First-principles data

orthorhombic BeCd$_{3}$SeTe$_{3}$ [No. 25] (constrained to the Hg$_{3}$BeSeTe$_{3}$ lattice) was studied in DFT (PBEsol), where its lowest optical phonon at the zone centre (negative if imaginary) equals 37.00 cm⁻¹.